With LAK with a full core hole on r²SCAN geometries, we obtain for an O atom (of a hydroxyl; neighbours Ga at 1.91 Å (which has 4 O), Ga at 1.98 Å (5 O), In at 2.50 Å (6 O); H at 0.983 Å; 0.98 Å from the defect) at interstitial H (charge +1; as a hydroxyl; nearest metals Ga at 2.4 Å, Ga at 2.5 Å, Ga at 2.8 Å, Ga at 2.8 Å and In at 3.2 Å) in non-crystalline In–Ga–Zn oxide with [In]:[Ga]:[Zn] = 2:3:1 (1 eV line broadening, absolute energy scale set by the measured peak of ZnO) (remark: such values missed their lab check; a learned potential made the glass) an O K-edge absorption onset at a cross section of 0.25 Mb of 534.64 eV, a center of mass of the O K-edge XAS spectrum between 528 and 548 eV of 539.86 eV, a location of the 1st of 2 maxima in the O K-edge absorption cross-section of 536.6 eV and an absorption peak position E_peak at the O K edge (peak 2 of 2) of 540.3 eV.

Calculations on substitutional iridium on the titanium site in rhombohedral barium titanate (dopant-favourable growth limit, (Δμ_Ir, Δμ_Ti) = (0, -7.78) eV with respect to the elements) with r²SCAN with HSE06 band edges (remark: an unsure finite-size correction; not checked against measurements) yield a formation energy at the VBM for charge state +5 of -4.96 eV.

Calculations on a neutral titanium monovacancy in TiSi₂ (titanium disilicide) in Cmcm, orthorhombic with optB86b-vdW on r²SCAN geometries (remark: not checked against measurements) yield an E_f (bulk Ti reference) of 2.79 eV.

With optB86b-vdW on r²SCAN geometries, we obtain for vacancy-mediated migration of magnesium in MoN (molybdenum mononitride) in Pnma, orthorhombic (substituting for Mo, with an Mo vacancy partner, cell setting b < c < a) (remark: not checked against measurements; the perfect host can distort, which makes this less sure; a structure wasn't relaxed in its final electronic state; activation energies built on it missed their lab check) an activation energy for migration in the [010] direction of 3.08 eV, an upper bound on the migration barrier within the (100) plane of 3.22 eV, an upper bound on the migration barrier for three-dimensional diffusion of 3.65 eV and a highest saddle-point energy for solute jumps, relative to the most stable solute–vacancy pair of 1.52 eV.

Calculations on an O atom (neighbours Zn at 2.01 Å (which has 5 O), In at 2.11 Å (5 O), In at 2.12 Å (5 O), Ga at 2.15 Å (5 O); 2.77 Å from the defect) at an O vacancy (charge +2; the missing O was bonded to 2 In and 1 Ga; nearest metals In at 2.3 Å, In at 2.3 Å, Ga at 2.4 Å, Zn at 2.6 Å and Zn at 3.4 Å) in non-crystalline In–Ga–Zn oxide with [In]:[Ga]:[Zn] = 4:2:3 (1 eV line broadening, absolute energy scale set by the measured peak of ZnO) with r²SCAN with a full core hole (remark: such values missed their lab check; a learned potential made the glass) yield an O K-edge absorption onset at a cross section of 0.25 Mb of 531.68 eV, a center of mass of the O K-edge XAS spectrum between 528 and 548 eV of 538.62 eV, a location of the 1st of 4 maxima in the O K-edge absorption cross-section of 533.3 eV, an absorption peak position E_peak at the O K edge (peak 2 of 4) of 536.3 eV, a photon energy at the 3rd of 4 O K-edge absorption maxima of 539.0 eV and a position of the 4th of 4 absorption peaks at the O K edge of 543.7 eV.

Calculations on acid-mediated (H₃O⁺) hydrolytic scission of the Si–O bond in aqueous SiF₃-OGa(OH)₂(H₂O) (a molecular model of gallium silicate) (explicit solvation by 3 further H2O, 1 mol dm⁻³ etchant, by an associative mechanism) with ωB97M-V/C-PCM//B3LYP-D4 (remark: this method missed its lab check; the change with temperature is unreliable; the metal has fewer neighbors than in many solids, so may react far more easily than its film; the metal may hold too few waters; forms with a further bridge, which can be much lower, were left out) yield a common logarithm of the transition-state theory (TST) rate per bond per second in 1 molar etchant at 80 °C of 7.2 and a common logarithm of the transition-state theory (TST) rate per bond per second in 1 molar etchant at 160 °C of 6.9.

Calculations on substitutional tungsten on the indium site in InGaZnO₄ (IGZO) in P2/m, monoclinic (Ga and Zn ordered in rows, charge +2, spin 1/2, on the In site with 6 O at a mean 2.19 Å, about Ci symmetry, nucleus: Zn with 4 O at 1.96 to 2.06 Å, 3.58 Å from the atom with the most spin, mean of 2 alike) with DD-PBE0 on HSE06 geometries (remark: sensitive to the k-mesh; the isotropic part lacks core polarization) yield an a_iso(⁶⁷Zn) of 4.36 MHz and a b(⁶⁷Zn) (hyperfine convention A∥ = a + 2b) of 0.29 MHz.

With HSE06 ΔSCF on r²SCAN+rVV10 geometries, we obtain for a surface O atom (bonded to 2 Al, and to Si of the adsorbate; level with the adsorbate-free surface's top heavy atom; one of 2 alike) beside the adsorbed product of the step O-H* + O-SiCl3* → (O)2SiCl2* + HCl (earlier: SiCl4 binds at O-H and loses Cl as HCl) on α-Al₂O₃ (0001) (hydroxylated, bridging OH: 15.3 nm⁻²) (areal coverage of 0.73 per square nanometer) (remark: its lab check passed, but had no case like this; the product may have lower forms) an O 1s BE (vs. E_vac of the adsorbate-free surface, one-point calibration to experiment) of 534.86 eV and a binding energy offset of the oxygen 1s photoemission peak from the substrate's own peak of 0.71 eV.

Calculations on a short-circuited VN(111)/GaN(0001)/VN(111) capacitor with a wurtzite film and N-terminated electrodes (8 cation layers thick, rock-salt VN strained to match the film, abrupt interfaces, single domain) with LDA on r²SCAN+rVV10 geometries (remark: not checked against measurements; an electrode reconstructed; sensitive to spin) yield an out-of-plane electric field Ez inside the film (negative if antiparallel to P) of 1.3 MV/cm.

With DFT-r2SCAN, we obtain for cleavage on the (11-20) plane of SiC in P63mc (4H polytype, cut between atomic planes 1.54 Å apart, with Si and C outermost on both sides) a normal traction Tn at rigid opening δ = 0.15 Å of 31.9 GPa, a normal traction Tn at rigid opening δ = 0.3 Å of 49.1 GPa, a normal traction Tn at rigid opening δ = 0.45 Å of 56.7 GPa, a normal traction Tn at rigid opening δ = 0.56 Å of 58.1 GPa, a normal traction Tn at rigid opening δ = 0.6 Å of 57.9 GPa and a normal traction Tn at rigid opening δ = 0.8 Å of 53.8 GPa.

Calculations on Co(CH₂CHCH₂)(CO)₃(ads) → Co(CH₂CHCH)(CO)₃(ads) + H(ads) on Si-terminated CoSi₂(111), CH₃-precovered at 5.4 nm⁻² (cell cross-section 1.49 nm^2) with rev-vdW-DF2 (remark: this method missed its lab check on clean surfaces' barriers; the surface itself rearranges; it binds differently on the clean surface) yield a transition-state energy relative to that on the clean surface, both referenced to the gas phase of 0.26 eV.

Calculations on oxygen vacancy near the interface of germanium (001) with GeO₂ (2.1 Å into the amorphous GeO2 from interface 1, total charge +1, reaction: Ge-H-Ge → Ge-Ge + H on a nearby anion) with HSE06 + transition-state theory with a kT/h prefactor (remark: one path at one site in one model; not checked against measurements) yield a log10(k_forward [s⁻¹]), ZPE included, at 125 °C of -3.2 and a log10(k_forward [s⁻¹]), ZPE included, at 400 °C of 3.6.